Relaxed structures from a DFT study of Ge on P's site at the In core of the 30° Shockley partial in InP (F-43m)

They can include metastable forms and reference structures, such as a clean host or a free molecule. Learned potentials proposed many of the starting structures, and made any amorphous part.

The defect in the dipole's cell (GeIn288P287, charge +1), relaxed in r2SCAN:
576
Lattice="22.3452 -20.4671 0.9988 21.172 20.4671 -0.9253 0 0 16.707" pbc="T T T"
P 13.006 9.781 -0.4
In 27.542 7.233 -0.251
P 27.51 9.786 -0.254
In 15.432 10.628 -0.273
In 29.907 10.644 -0.339
P 15.463 13.193 -0.252
P 17.893 6.39 -0.222
P 25.141 6.377 -0.187
In 20.311 7.23 -0.186
P 20.282 9.785 -0.206
In 22.694 10.632 -0.201
P 22.697 13.188 -0.166
In 17.887 14.041 -0.175
In 25.102 14.04 -0.2
P 22.811 2.969 -0.097
In 17.967 3.838 -0.148
In 25.214 3.822 -0.122
P 17.96 16.603 -0.084
P 25.128 16.595 -0.119
In 20.386 17.47 -0.062
In 15.858 0.443 0.039
In 22.949 0.416 0.045
P 13.521 -0.479 0.141
In 20.706 -2.979 0.178
In 13.548 -3.033 0.293
In 28.016 -2.978 0.264
P 30.528 -7.239 0.402
P 32.977 -3.784 0.38
In 11.175 -6.563 0.482
In 32.953 -6.357 0.486
P 11.226 -4.049 0.493
P 8.737 -7.282 0.62
In 6.345 -3.004 0.736
In 35.41 -2.989 0.809
P 6.391 -0.441 0.87
In 4.058 0.471 0.989
P 42.953 -0.437 1.097
P 35.767 -0.431 1.154
In 40.563 0.432 1.161
P 4.406 3.004 1.241
In 6.859 3.832 1.303
P 6.92 6.387 1.422
In 36.003 3.96 1.465
P 35.992 6.49 1.538
P 9.974 -0.636 1.63
In 9.359 7.199 1.621
In 33.595 0.689 1.669
P 11.892 2.921 1.719
P 33.601 3.192 1.68
In 31.144 7.291 1.71
P 31.132 9.834 1.734
In 11.795 10.655 1.671
In 14.303 3.824 1.848
P 14.244 6.38 1.768
P 28.757 6.407 1.835
P 16.651 9.788 1.826
In 26.306 10.635 1.84
In 28.804 3.852 1.882
P 21.522 6.38 1.909
In 16.667 7.229 1.856
In 23.931 7.228 1.899
P 23.901 9.783 1.885
In 19.072 10.632 1.881
P 19.09 13.192 1.915
P 26.303 13.189 1.874
In 21.505 14.045 1.932
P 19.182 2.978 1.96
P 26.423 2.969 1.971
In 21.594 3.825 1.978
P 21.566 16.603 2.02
In 23.977 17.47 1.996
P 24.195 -0.435 2.13
In 12.243 0.41 2.144
In 19.347 0.429 2.142
In 26.601 0.414 2.104
In 21.945 -16.614 2.239
Ge 31.402 -0.456 2.168
P 16.947 -0.425 2.189
P 19.534 -17.477 2.28
P 22.006 -14.057 2.329
In 24.424 -13.209 2.338
In 22.001 -6.383 2.342
P 21.936 -3.829 2.269
In 17.103 -2.977 2.301
In 24.351 -2.988 2.282
In 17.229 -13.16 2.383
P 24.442 -10.651 2.372
P 17.211 -10.614 2.42
In 19.621 -9.777 2.372
In 26.863 -9.812 2.42
P 26.851 -7.255 2.392
P 19.589 -7.225 2.358
In 14.753 -6.399 2.446
P 29.254 -3.858 2.375
P 14.709 -3.844 2.408
In 31.7 -3.007 2.448
In 29.273 -6.409 2.47
In 9.961 -3.1 2.476
P 31.725 -10.693 2.568
In 12.374 -9.81 2.561
P 12.357 -7.263 2.607
P 34.159 -7.237 2.613
In 7.531 -6.433 2.715
In 36.589 -6.411 2.825
P 7.558 -3.882 2.774
In 7.824 0.43 2.8
P 36.643 -3.84 2.906
In 39.089 -3.009 3.004
P 2.972 -0.437 3.097
P 39.315 -0.448 3.223
In 0.587 0.438 3.153
In 36.954 0.468 3.28
P 8.135 2.929 3.376
P 37.112 3.016 3.544
In 10.593 3.722 3.747
P 10.584 6.305 3.732
In 34.777 7.279 3.651
In 32.323 3.952 3.774
P 32.358 6.484 3.792
In 13.002 7.205 3.84
P 13.006 9.778 3.781
In 29.921 10.665 3.83
In 27.543 7.251 3.924
P 27.52 9.804 3.921
In 15.428 10.635 3.904
P 15.452 13.202 3.925
P 15.527 2.97 3.974
P 29.975 3.042 4.009
In 17.952 3.819 4.033
In 25.21 3.829 4.048
P 17.887 6.376 3.956
P 25.146 6.384 3.986
In 20.305 7.224 3.992
P 20.285 9.782 3.971
In 22.698 10.635 3.976
P 22.713 13.195 4.01
In 17.879 14.04 4.002
In 25.122 14.055 3.976
P 22.812 2.972 4.074
P 17.94 16.602 4.092
P 25.189 16.616 4.056
In 20.364 17.463 4.114
P 20.583 -0.435 4.215
P 27.755 -0.44 4.248
In 15.661 0.426 4.24
In 22.976 0.421 4.2
In 30.113 0.494 4.18
P 23.131 -17.472 4.327
In 25.554 -16.611 4.336
In 18.353 -16.603 4.38
P 25.626 -14.056 4.432
In 20.807 -13.196 4.424
P 23.21 -7.236 4.439
In 18.379 -6.39 4.449
P 18.319 -3.837 4.382
P 25.577 -3.838 4.39
In 20.722 -2.986 4.351
In 28.002 -2.993 4.424
P 13.221 -0.434 4.369
P 18.395 -14.047 4.464
In 28.052 -13.215 4.502
P 28.085 -10.655 4.521
P 20.815 -10.639 4.46
In 16.002 -9.792 4.521
In 23.231 -9.793 4.457
P 15.975 -7.242 4.517
In 25.63 -6.396 4.468
In 13.476 -2.984 4.475
P 13.6 -10.65 4.616
In 30.513 -9.815 4.638
P 30.521 -7.244 4.581
P 32.975 -3.81 4.601
In 11.113 -6.354 4.668
In 32.95 -6.382 4.693
P 11.057 -3.764 4.686
P 8.732 -7.252 4.794
In 6.434 -2.997 4.904
In 35.409 -3.015 5
P 6.736 -0.438 4.994
In 4.292 0.429 5.131
P 35.685 -0.441 5.347
P 42.867 -0.442 5.274
In 40.482 0.437 5.341
P 4.445 2.982 5.407
In 6.885 3.815 5.461
P 6.932 6.376 5.585
In 35.971 3.918 5.662
P 35.97 6.456 5.733
In 33.491 0.656 5.802
In 9.364 7.198 5.791
P 11.842 2.886 5.927
P 33.547 3.146 5.864
In 31.135 7.298 5.89
P 31.129 9.84 5.905
In 11.798 10.648 5.856
In 14.275 3.793 6.037
P 14.231 6.357 5.951
P 28.742 6.431 6.021
In 16.656 7.217 6.031
P 16.648 9.779 5.998
In 26.304 10.629 6.018
P 19.189 2.976 6.134
In 28.767 3.886 6.084
P 21.524 6.377 6.085
In 23.933 7.224 6.076
P 23.9 9.779 6.061
In 19.069 10.627 6.055
P 19.092 13.188 6.084
P 26.297 13.181 6.057
In 21.508 14.045 6.102
P 26.398 2.974 6.152
In 21.599 3.823 6.154
P 21.571 16.604 6.182
In 23.982 17.48 6.151
P 16.969 -0.436 6.285
P 24.137 -0.445 6.32
P 31.334 -0.45 6.312
In 19.363 0.426 6.276
In 26.521 0.419 6.299
In 21.93 -16.61 6.42
P 19.516 -17.476 6.462
P 22 -14.054 6.508
In 24.416 -13.198 6.517
P 24.442 -10.642 6.549
P 19.579 -7.234 6.543
In 21.992 -6.392 6.524
P 14.709 -3.854 6.534
P 21.925 -3.838 6.455
In 17.102 -2.986 6.457
In 24.338 -2.996 6.461
In 17.209 -13.18 6.567
P 17.2 -10.63 6.607
In 19.611 -9.788 6.554
In 26.866 -9.803 6.601
P 26.858 -7.242 6.57
In 14.757 -6.407 6.603
P 29.24 -3.833 6.555
In 31.672 -2.998 6.628
In 12.105 0.403 6.565
P 31.727 -10.696 6.744
In 12.373 -9.817 6.697
P 12.359 -7.271 6.695
In 29.282 -6.399 6.65
P 34.166 -7.248 6.806
In 7.525 -6.448 6.904
In 9.927 -3.1 6.915
In 36.589 -6.401 7.01
P 7.528 -3.902 6.995
P 36.635 -3.83 7.105
In 39.082 -3.003 7.186
P 2.996 -0.425 7.181
In 7.683 0.448 7.227
In 0.601 0.438 7.261
P 39.261 -0.441 7.409
In 36.878 0.459 7.527
P 8.092 2.965 7.578
P 9.933 -0.627 7.741
P 37.089 3.008 7.74
In 34.759 7.296 7.839
In 10.563 3.742 7.944
P 10.576 6.319 7.912
In 32.318 3.94 7.99
P 32.346 6.478 7.961
In 12.999 7.207 8.019
P 13.009 9.778 7.961
In 29.907 10.643 8.009
P 15.557 2.974 8.147
P 17.894 6.388 8.13
In 27.533 7.244 8.121
P 20.283 9.784 8.147
P 27.507 9.794 8.105
In 15.433 10.632 8.078
P 15.464 13.198 8.096
P 29.971 3.008 8.156
In 17.968 3.836 8.205
In 25.203 3.824 8.242
P 25.136 6.379 8.17
In 20.312 7.228 8.168
In 22.695 10.63 8.153
P 22.698 13.187 8.186
In 17.889 14.042 8.174
In 25.102 14.04 8.153
P 25.129 16.594 8.233
In 30.097 0.465 8.345
P 22.803 2.968 8.259
P 17.961 16.603 8.258
In 20.386 17.472 8.284
P 20.53 -0.432 8.404
P 27.734 -0.447 8.387
In 15.861 0.441 8.392
In 22.933 0.415 8.396
P 23.138 -17.475 8.491
In 25.563 -16.613 8.494
In 20.702 -2.983 8.53
P 13.523 -0.479 8.495
In 18.328 -16.611 8.563
P 18.388 -14.055 8.644
P 25.63 -14.057 8.597
In 20.799 -13.201 8.604
P 20.814 -10.645 8.637
In 23.229 -9.798 8.637
P 23.21 -7.242 8.616
In 18.363 -6.386 8.629
In 25.628 -6.4 8.647
P 18.294 -3.831 8.562
P 25.566 -3.844 8.567
In 13.549 -3.033 8.647
In 27.983 -2.993 8.617
In 28.06 -13.225 8.669
P 28.088 -10.66 8.695
In 15.984 -9.787 8.701
P 15.954 -7.233 8.698
P 13.572 -10.62 8.795
In 30.515 -9.813 8.813
P 30.524 -7.239 8.759
In 11.175 -6.564 8.835
P 11.226 -4.049 8.847
P 32.974 -3.767 8.768
In 32.946 -6.351 8.861
P 8.737 -7.283 8.971
In 6.346 -3.005 9.088
In 35.413 -2.936 9.194
P 6.393 -0.442 9.221
In 4.061 0.471 9.336
P 42.934 -0.434 9.428
In 40.536 0.429 9.482
P 35.587 -0.388 9.57
P 4.409 3.004 9.593
In 6.862 3.833 9.657
P 6.922 6.389 9.775
In 35.917 3.898 9.856
P 35.967 6.444 9.903
P 9.974 -0.636 9.984
P 33.514 3.127 10.041
In 9.361 7.201 9.975
In 11.796 10.66 10.028
P 11.893 2.92 10.073
P 14.247 6.376 10.123
In 31.135 7.297 10.067
P 31.128 9.839 10.085
In 14.305 3.821 10.202
P 28.754 6.397 10.194
In 16.669 7.228 10.208
P 16.654 9.787 10.175
P 23.9 9.784 10.241
In 19.073 10.633 10.233
In 26.304 10.64 10.2
P 26.301 13.193 10.23
P 19.182 2.977 10.316
P 26.418 2.97 10.332
In 21.593 3.824 10.338
In 28.808 3.84 10.279
P 21.521 6.379 10.265
In 23.93 7.228 10.259
P 19.092 13.192 10.264
In 21.506 14.046 10.283
In 23.977 17.472 10.346
P 31.254 -0.461 10.398
P 21.566 16.605 10.368
P 16.947 -0.426 10.544
P 24.159 -0.444 10.488
In 12.245 0.409 10.498
In 19.348 0.428 10.5
In 26.551 0.416 10.475
P 19.522 -17.482 10.629
In 21.934 -16.616 10.589
P 21.924 -3.837 10.624
In 24.336 -2.995 10.64
P 22.003 -14.06 10.681
In 17.2 -13.184 10.743
In 24.421 -13.21 10.692
P 24.442 -10.652 10.726
In 19.61 -9.789 10.727
P 26.852 -7.251 10.747
P 19.581 -7.235 10.712
In 21.993 -6.391 10.697
P 29.225 -3.846 10.733
In 17.103 -2.979 10.655
In 33.497 0.663 10.692
P 17.2 -10.633 10.775
In 26.864 -9.81 10.775
In 14.752 -6.4 10.8
In 29.274 -6.405 10.828
P 14.709 -3.845 10.762
In 9.961 -3.1 10.829
In 31.642 -2.967 10.784
P 31.727 -10.691 10.923
In 12.372 -9.811 10.917
P 12.355 -7.263 10.96
P 34.165 -7.23 10.972
In 7.531 -6.434 11.068
P 7.558 -3.883 11.127
In 36.596 -6.404 11.175
In 7.822 0.43 11.154
P 36.66 -3.84 11.257
In 39.106 -3.009 11.354
P 2.971 -0.436 11.44
In 0.584 0.439 11.485
P 39.36 -0.456 11.559
In 36.972 0.384 11.641
P 8.135 2.928 11.729
P 37.098 2.964 11.897
In 34.771 7.279 12.009
In 10.593 3.722 12.1
P 10.584 6.305 12.085
P 13.01 9.775 12.13
In 32.372 3.988 12.167
P 32.345 6.516 12.15
In 13.002 7.203 12.192
In 29.921 10.665 12.186
P 15.527 2.969 12.329
P 30.033 2.969 12.34
P 17.886 6.377 12.31
P 25.148 6.382 12.344
In 20.304 7.226 12.347
In 27.548 7.248 12.284
P 20.283 9.785 12.325
P 27.52 9.802 12.276
In 15.432 10.631 12.254
In 22.696 10.638 12.331
P 15.459 13.195 12.272
In 25.12 14.059 12.332
P 22.815 2.972 12.433
In 17.952 3.819 12.388
In 25.215 3.825 12.416
P 22.711 13.198 12.364
In 17.883 14.038 12.354
P 17.95 16.597 12.444
P 25.186 16.62 12.41
In 30.118 0.388 12.524
In 20.37 17.463 12.466
P 27.732 -0.452 12.588
P 20.583 -0.435 12.576
In 15.662 0.425 12.595
In 22.976 0.421 12.573
P 23.131 -17.472 12.672
In 18.319 -16.619 12.727
In 25.553 -16.61 12.686
P 18.319 -3.837 12.737
P 25.562 -3.846 12.746
In 20.721 -2.986 12.709
P 13.222 -0.434 12.724
P 18.39 -14.059 12.815
P 25.629 -14.054 12.783
In 20.8 -13.203 12.776
P 20.812 -10.645 12.813
In 23.228 -9.797 12.811
P 23.207 -7.241 12.793
In 18.378 -6.39 12.803
In 25.627 -6.402 12.825
In 13.476 -2.984 12.829
In 27.98 -2.997 12.798
In 28.054 -13.209 12.855
P 28.091 -10.647 12.874
In 16.002 -9.791 12.875
P 15.975 -7.242 12.87
P 30.533 -7.227 12.933
P 32.989 -3.735 12.921
P 13.601 -10.648 12.97
In 30.519 -9.801 12.99
In 11.112 -6.353 13.022
In 32.952 -6.323 13.028
P 11.057 -3.763 13.04
P 8.731 -7.251 13.148
In 6.431 -2.997 13.258
P 6.731 -0.438 13.347
In 35.458 -2.977 13.356
In 4.285 0.429 13.482
In 33.593 0.651 13.5
P 42.9 -0.445 13.62
In 40.523 0.436 13.675
P 35.851 -0.468 13.781
P 4.443 2.983 13.759
In 6.883 3.815 13.814
P 6.931 6.377 13.938
In 35.957 3.912 14.001
P 35.983 6.456 14.08
In 9.364 7.2 14.142
P 33.576 3.108 14.22
In 11.797 10.656 14.196
P 11.841 2.886 14.28
P 14.23 6.356 14.304
In 31.134 7.308 14.253
P 31.128 9.848 14.265
In 14.273 3.793 14.391
In 28.816 3.844 14.405
P 21.524 6.379 14.44
P 28.755 6.402 14.363
In 16.656 7.217 14.385
In 23.934 7.226 14.43
P 16.647 9.779 14.352
P 23.899 9.781 14.415
In 19.068 10.629 14.41
In 26.305 10.63 14.372
P 19.091 13.189 14.441
P 26.296 13.182 14.41
P 19.189 2.978 14.489
P 26.426 2.971 14.506
In 21.599 3.824 14.51
In 21.506 14.047 14.457
P 21.569 16.606 14.54
In 23.98 17.482 14.507
P 16.97 -0.434 14.641
P 31.484 -0.369 14.582
In 19.364 0.428 14.635
P 24.166 -0.44 14.682
In 26.562 0.416 14.677
P 19.523 -17.474 14.8
In 21.932 -16.608 14.766
P 21.93 -3.833 14.811
In 17.103 -2.985 14.812
In 24.343 -2.991 14.823
P 22.005 -14.052 14.857
In 17.214 -13.176 14.916
In 24.42 -13.194 14.869
P 24.448 -10.638 14.901
In 19.615 -9.784 14.907
P 19.583 -7.23 14.896
P 26.868 -7.234 14.923
In 21.996 -6.388 14.878
P 14.71 -3.852 14.888
P 29.265 -3.815 14.903
In 31.685 -2.904 14.95
In 12.103 0.403 14.918
P 17.206 -10.626 14.959
In 12.373 -9.813 15.048
In 26.871 -9.795 14.954
P 12.359 -7.267 15.048
In 14.758 -6.405 14.956
In 29.293 -6.38 15.002
P 31.728 -10.693 15.094
P 34.167 -7.239 15.132
In 7.525 -6.448 15.259
P 7.526 -3.902 15.349
In 9.925 -3.099 15.269
In 36.597 -6.418 15.359
P 36.662 -3.857 15.45
In 39.1 -3.004 15.539
P 2.998 -0.424 15.539
In 0.602 0.439 15.622
In 7.678 0.447 15.58
P 39.379 -0.453 15.771
In 37.025 0.471 15.836
P 8.089 2.965 15.931
P 9.93 -0.627 16.094
P 37.13 3.021 16.07
In 34.768 7.308 16.173
In 10.56 3.742 16.297
In 32.359 3.94 16.293
P 10.574 6.319 16.264
P 32.361 6.482 16.317
In 12.996 7.21 16.369
P 15.555 2.975 16.501
P 30.011 3.014 16.501
P 27.839 -0.425 16.741
In 30.252 0.466 16.678
P 23.137 -17.472 16.842
In 25.562 -16.613 16.846
P 20.542 -0.427 16.758
In 18.359 -16.599 16.907
P 25.631 -14.057 16.95
P 18.298 -3.826 16.916
P 25.591 -3.83 16.92
P 18.405 -14.044 16.992
In 20.814 -13.192 16.954
In 28.06 -13.224 17.021
P 28.09 -10.66 17.048
P 20.824 -10.637 16.99
In 23.238 -9.789 16.989
P 23.22 -7.233 16.969
In 18.367 -6.381 16.981
In 25.639 -6.388 16.999
P 13.577 -10.609 17.145
In 15.99 -9.78 17.05
P 15.958 -7.226 17.051
In 30.516 -9.812 17.164
